{"formula": "CHCHCH adsorbed on Al/Rh-terminated RhAl(110)", "xc": "rev-vdW-DF2", "remark": "this method missed its lab check", "formation energy ΔEf with respect to gaseous CH4 and H2 [eV]": 3.74}
{"formula": "splitting of an adsorbed SiC species into atomic C and atomic Si, both adsorbed on Mo(110)", "xc": "harmonic transition-state theory on RPBE//rev-vdW-DF2", "log₁₀ of the forward rate constant kf (s⁻¹) at 200 °C": 9.8, "log₁₀ of the forward rate constant kf (s⁻¹) at 300 °C": 10.4, "log₁₀ of the forward rate constant kf (s⁻¹) at 400 °C": 10.8, "log10(k_rev/s⁻¹) at 300 °C, per site at unit coverages": 8.3}
{"formula": "gaseous SnI4", "xc": "PBE0-D3(BJ)", "molecular dipole moment [D]": 0.01, "energy of the highest occupied molecular orbital [eV]": -7.94, "calculated E_gap (HOMO-LUMO) [eV]": 4.33, "E_ZPE [kJ/mol]": 6.5, "entropy at 298 K and standard pressure [J/(mol K)]": 424, "harmonic wavenumber of the strongest infrared band [cm⁻¹]": 222}
{"formula": "beta-Si3N4", "sg": "P63/m", "case": "Os on Si's site, net spin 2 μB at charge -4 and 1 μB at charge -5, in a metastable form at charge -5", "xc": "DFT-HSE06", "remark": "one charge is never the lowest (negative U); the spin is unsure; an unsure charge correction; such energies were too low in their lab check", "vertical photoionisation energy for electron release from charge state -5 [eV]": 1.41, "vertical photoluminescence energy for hole capture at charge -5 [eV]": 4.36}
{"formula": "non-crystalline Ta2O5 with 4.7 surface OH groups per square nanometer", "case": "reaction EtOH → OEt* + H* (by O-H scission; EtOH = ethanol), 10 Pa gas pressure, 1.27 nm² cell", "xc": "transition-state theory on HSE06-D3(BJ)//r²SCAN+rVV10", "remark": "r2SCAN+rVV10 missed its lab check on sticking probabilities; a lower path may exist; one patch of a glass that a learned potential made; the slab has a lower form; with estimated vibrations", "log10 of the first-order rate constant for reaction of the adsorbed species, in s⁻¹, at 250 °C": 6.1}
{"formula": "baddeleyite-type hafnium oxide", "case": "As incorporated on the O sublattice, q = 0, S = 1/2, 3-fold coordinated O site with a mean Hf–O distance of 2.08 Å, approximate C1 symmetry", "xc": "PBEsol on HSE06 geometries", "remark": "this charge is never the stable one", "spin population summed over all As atoms [electrons]": 0.51, "spin population summed over all Hf atoms [electrons]": 0.13, "spin population summed over all O atoms [electrons]": 0.35}
{"formula": "diamond cubic Si", "sg": "Fd-3m", "case": "Cl on Si's site, charge +2, spin 1/2, about C2v symmetry, nucleus: Si with 4 Si at 2.35 to 2.36 Å, 3.89 Å from the atom with the most spin, mean of 2 alike", "xc": "PBEsol on HSE06 geometries", "remark": "another electronic state than HSE06's", "Voronoi spin population of the atom [electrons]": 0.002}
{"formula": "Al2O3/In-terminated InP(001)", "case": "model's 3 O atoms bonded to two Al in the amorphous Al2O3 in a stack", "xc": "PBEsol on HSE06 geometries", "remark": "atoms' shifts narrowly missed their lab check; one small model of the interface", "mean initial-state O 1s core-level shift (CLS), referenced to the average BE inside the a-Al2O3 [eV]": -0.79, "minimum O 1s binding-energy shift in the initial-state approximation, referenced to the mean line inside the amorphous Al2O3 layer [eV]": -0.98, "maximum O 1s binding-energy shift in the initial-state approximation, referenced to the mean in the amorphous Al2O3 interior [eV]": -0.57}